Simulation summary

β-silicon nitride (P6₃/m), vanadium-for-Si substitution, total spin moment of 1 μB in the 0 charge state and 2 μB in the -1 charge state | HISS (remark: this method missed its lab check) | (0/-) defect level above the top of the valence band 2.81 eV | (0/-) defect level below the bottom of the conduction band 3.82 eV
Y-for-Pd substitution in suspended single-layer penta-PdSe₂ | dielectric-dependent range-separated hybrid r2SCAN (remark: such values missed their lab check) | (+/0) defect level above the top of the valence band 1.16 eV | (+/0) defect level below the bottom of the conduction band 1.64 eV | defect level ε(+1/0) with respect to the vacuum level -5.14 eV | (0/-) defect level above the top of the valence band 1.69 eV | (0/-) defect level below the bottom of the conduction band 1.11 eV | defect level ε(0/-1) with respect to the vacuum level -4.61 eV
Se substitutional at the Mo site of freestanding single-layer 2H-MoSe₂ | r2SCAN+rVV10 (remark: an unsure charge correction; such values missed their lab check) | (-/2-) defect level above the top of the valence band 2.18 eV | (-/2-) defect level below the bottom of the conduction band -0.61 eV | defect level ε(-1/-2) with respect to the vacuum level -3.40 eV
zinc-blende Si₀.₅Ge₀.₅, H in an interstitial position, alloy with ordered site occupancy, spin-only moment 1 μ_B at charge state 0, 0 μ_B at charge state -1 | HISS (remark: one charge is never the lowest (negative U); this method missed its lab check) | (0/-) defect level above the top of the valence band 0.36 eV | (0/-) defect level below the bottom of the conduction band 0.99 eV
monoclinic HfO2 (P21/c), Pd on Hf's site, net spin 1 μB at charge +1 and 0 μB at charge 0 | HISS (remark: the host itself traps this carrier about as well; this method missed its lab check) | (+/0) defect level above the top of the valence band 1.03 eV | (+/0) defect level below the bottom of the conduction band 5.54 eV
single Ru impurity in hydrogenated a-SiC with 42% H, ensemble mean over amorphous models, lowest-energy site in each | r2SCAN (remark: not checked against measurements; the glass is a bond-switching model; inside a band) | (2+/+) defect level above the top of the valence band -0.12 eV
hexagonal boron nitride, Li-for-B substitution | HSE06 (remark: the host's gap may be too narrow) | (0/-) defect level above the top of the valence band 2.49 eV | (0/-) defect level below the bottom of the conduction band 3.03 eV | (-/2-) defect level above the top of the valence band 3.15 eV | (-/2-) defect level below the bottom of the conduction band 2.36 eV
Sn substituting for S in free-standing monolayer 1T-HfS₂ | r2SCAN+rVV10 (remark: depends on the cell's size; such values missed their lab check) | (+/0) defect level above the top of the valence band 1.42 eV | (+/0) defect level below the bottom of the conduction band 0.21 eV | defect level ε(+1/0) with respect to the vacuum level -5.29 eV
isolated Zn atom dissolved in bond-switching-generated amorphous SiO₂ of standard density, ensemble mean over amorphous models, lowest-energy site in each | PBEsol on r2SCAN geometries (remark: not checked against measurements; the glass is a bond-switching model) | (2+/0) defect level above the top of the valence band 2.13 eV
ferroelectric LiNbO3 (R3c), P on O's site | DD-RSH-CAM (remark: this method missed its lab check) | (3+/-) defect level above the top of the valence band 4.83 eV | (3+/-) defect level below the bottom of the conduction band 1.46 eV
Sn_Se in free-standing monolayer InSe | HSE06 (remark: the defect holds the carrier little better than the perfect sheet does; such values missed their lab check) | (2+/+) defect level above the top of the valence band -0.44 eV | (2+/+) defect level below the bottom of the conduction band 2.71 eV | defect level ε(+2/+1) with respect to the vacuum level -6.87 eV
4H-SiC (P63mc), Au on Si's site, on the hexagonal site of Si, net spin 1 μB at charge -2 and 0 μB at charge -3 | r2SCAN (remark: this method missed its lab check) | (2-/3-) defect level above the top of the valence band 2.35 eV | (2-/3-) defect level below the bottom of the conduction band 0.26 eV
molybdenite (molybdenum(IV) sulfide) (P6₃/mmc), Mn-for-Mo substitution | HSE06 (remark: less sure for a partly filled d or f shell; this method missed its lab check) | (+/0) defect level above the top of the valence band 0.13 eV | (+/0) defect level below the bottom of the conduction band 1.32 eV | (0/-) defect level above the top of the valence band 0.68 eV | (0/-) defect level below the bottom of the conduction band 0.77 eV
YAG (yttrium aluminum garnet) (Ia3̄d), La-for-Al substitution, substitutional site 16a, coordination number 6 with O ligands, mean bond length at the site 1.92 Å | DD-RSH-CAM (remark: less sure for a partly filled d or f shell; the carriers may be the host's own; a charge may not be stable; the host's gap may be too wide) | (2+/+) defect level above the top of the valence band 1.25 eV | (2+/+) defect level below the bottom of the conduction band 6.84 eV
normal spinel magnesium aluminum oxide, B-for-O substitution | HSE06 (remark: an unsure finite-size correction; the host's gap may be too narrow) | (5+/3+) defect level above the top of the valence band 2.44 eV | (5+/3+) defect level below the bottom of the conduction band 4.74 eV
interstitially incorporated Rh in amorphous SiO₂, ensemble mean over amorphous models, lowest-energy site in each | r2SCAN (remark: not checked against measurements; a learned potential made the glass) | (2+/+) defect level above the top of the valence band 0.68 eV | (+/0) defect level above the top of the valence band 3.35 eV | (0/-) defect level above the top of the valence band 4.49 eV
wurtzite aluminum nitride (P6₃mc), vacancy–Ga complex (V_{N}–Ga_{Al}), lowest formation energy configuration for each q | r2SCAN (remark: its two charges lie on unlike sites or axes; not checked against measurements) | (0/-) defect level above the top of the valence band 3.96 eV | pressure coefficient of ε(0/-1) − EV 8 meV/GPa | pressure coefficient of the (0/-1) transition level relative to the conduction band, as depth below the CBM 34 meV/GPa
O interstitial in 1:3:6 (In:Ga:Zn) amorphous In-Ga-Zn oxide, at a site where it rests at charge 0 as a peroxide ion, with O bonded to Zn at 1.97 Å, In at 2.19 Å, and O bonded to Ga at 1.86 Å, Zn at 2.13 Å, Zn at 2.23 Å | HSE06 (relaxed in HSE06) (remark: a learned potential made the glass; not checked against measurements, and a related check on crystals missed; one site in one model) | (0/2-) defect level above the top of the valence band 1.45 eV
2H-WS2 (P63/mmc), La on W's site | HSE06 (remark: not converged with the cell's size; less sure for a partly filled d or f shell; a charge may not be stable; not checked against measurements) | (2-/3-) defect level above the top of the valence band 1.49 eV | (2-/3-) defect level below the bottom of the conduction band 0.10 eV
N on Te's site beside a vacancy of Te across the layer in free-standing monolayer 2H-MoTe2 | r2SCAN+rVV10 + SOC (remark: such values missed their lab check) | (-/2-) defect level above the top of the valence band 1.67 eV | (-/2-) defect level below the bottom of the conduction band -0.63 eV | defect level ε(-1/-2) with respect to the vacuum level -3.27 eV
hafnon (hafnium orthosilicate), B in an interstitial position | DD-RSH-CAM (remark: a lower state may be missing; this method missed its lab check) | (3+/+) defect level above the top of the valence band 5.58 eV | (3+/+) defect level below the bottom of the conduction band 3.28 eV | (+/-) defect level above the top of the valence band 6.35 eV | (+/-) defect level below the bottom of the conduction band 2.51 eV
Te_S in free-standing monolayer GaS | rev-vdW-DF2 (remark: its spin or shape changed in this method; such values missed their lab check) | (0/2-) defect level above the top of the valence band 3.18 eV | (0/2-) defect level below the bottom of the conduction band -0.75 eV | defect level ε(0/-2) with respect to the vacuum level -3.27 eV
double S vacancy on adjacent sites, one on each face of the sheet, in unsupported monolayer 1T-ZrS₂ | rev-vdW-DF2 (remark: a shallow level, mostly set by the cell's size; depends on the cell's size; such values missed their lab check) | (2+/+) defect level above the top of the valence band 0.62 eV | (2+/+) defect level below the bottom of the conduction band 0.52 eV | defect level ε(+2/+1) with respect to the vacuum level -5.97 eV
Sn adatom on free-standing monolayer SnO | dielectric-dependent range-separated hybrid r2SCAN (remark: the defect holds the carrier little better than the perfect sheet does; a charge is only barely stable; such values missed their lab check) | (-/2-) defect level above the top of the valence band 4.54 eV | (-/2-) defect level below the bottom of the conduction band 1.08 eV | defect level ε(-1/-2) with respect to the vacuum level -2.52 eV
ZrO2 (P42/nmc), Pt on Zr's site | DD-RSH-CAM (remark: spin-orbit coupling matters here, and is left out; less sure for a partly filled d or f shell) | (3+/0) defect level above the top of the valence band 2.19 eV | (3+/0) defect level below the bottom of the conduction band 4.48 eV | (0/2-) defect level above the top of the valence band 3.47 eV | (0/2-) defect level below the bottom of the conduction band 3.20 eV | (2-/4-) defect level above the top of the valence band 4.83 eV | (2-/4-) defect level below the bottom of the conduction band 1.84 eV
c-silicon, Ru in an interstitial position | r2SCAN with HSE06 band edges (remark: a lower state may be missing; less sure for a partly filled d or f shell) | (+/0) defect level above the top of the valence band 0.28 eV | (+/0) defect level below the bottom of the conduction band 0.87 eV [measured: Si (Fd-3m): defect level above the valence band = 0.26 eV (for Ru, donor, probably interstitial, activation energy)]
bixbyite indium sesquioxide, Cr-for-In substitution, on In bonded to 6 O at 2.19 Å on average, magnetization 1 μB per cell at charge +2 and 2 μB per cell at charge +1 | r2SCAN (remark: this method missed its lab check) | (2+/+) defect level above the top of the valence band 0.36 eV | (2+/+) defect level below the bottom of the conduction band 1.31 eV
interstitially incorporated Ca in amorphous AlN, ensemble mean over amorphous models, lowest-energy site in each | r2SCAN+rVV10 on r2SCAN geometries (remark: not checked against measurements; a learned potential made the glass; a charge between them is left out, as it didn't stay on the guest) | (2+/0) defect level above the top of the valence band 1.64 eV
tetragonal PbTiO3 (P4mm), As on O's site, on the 1b site with 1 Ti neighbours at a mean 1.76 Å | G0W0 from r2SCAN + r2SCAN relaxation energies (remark: an unsure finite-size correction; the host's gap is unsure; not converged with the cell's size; not checked against measurements) | (5+/3+) defect level above the top of the valence band 1.32 eV
ordered Hf₀.₅Zr₀.₅O₂ (P1̄), Al-for-Hf substitution, chemically ordered alloy | DD-RSH-CAM (remark: this method missed its lab check) | (+/-) defect level above the top of the valence band 2.03 eV | (+/-) defect level below the bottom of the conduction band 4.49 eV
hexagonal La2O3 (P-3m1), Sn on La's site | HSE06 (remark: r2SCAN misplaces the host's 4f levels; the host's gap may be too narrow; this method missed its lab check) | (+/-) defect level above the top of the valence band 2.94 eV | (+/-) defect level below the bottom of the conduction band 2.33 eV
germanium-I, I at a substitutional site | HSE06 (remark: an unsure finite-size correction; a charge may not be stable; spin-orbit coupling matters here, and is left out; this method missed its lab check) | (2+/+) defect level above the top of the valence band 0.28 eV | (2+/+) defect level below the bottom of the conduction band 0.48 eV